DFT results

Compound & Space group & Case & Method & Result \\
\hline
CdNiC2O6 & R-3 & +2% biaxial strain in the (0001) plane & DFT (LDA) & magnetization M 0.20 μB per atom \\
Ba2Lu2O5 & P4/mmm & at 4 GPa & r2SCAN-L & volume per atom 16.6 Å3/atom \\
Li$_{6}$OTe$_{2}$ & Fm-3m & - & DFT-PBEsol & low-frequency dielectric constant 16.4 \\
Hf$_{6}$TeSe$_{3}$ & Amm2 & - & r2SCAN+D3(BJ) & volume per atom 22.1 Å3/atom \\
Al$_{2}$PbSi$_{2}$O$_{8}$ & P-3 & - & HSE06+BSE & real part of the complex refractive index at 589 nm with excitonic effects 1.842 \\
CaNi$_{3}$Al$_{2}$ intermetallic & P6/mmm & under 2 GPa pressure & DFT-PBEsol & volume per atom 14.5 Å3/atom \\
gallium aluminum phosphide (GaAl$_{2}$P$_{3}$) & Imm2 & - & hybrid DFT (HSE06) & computed energy gap 2.29 eV \\
Ga$_{2}$GeS & I-42d & - & hybrid DFT (HSE06) & computed smallest direct gap 1.567 eV \\